Calculated properties

crystal & symmetry & theory & d ln μ/d ln V of the magnetic moment μ & bulk modulus [GPa] \\
\hline
Mn2NbAl & Fm-3m & r²SCAN & 1.25 & 100 \\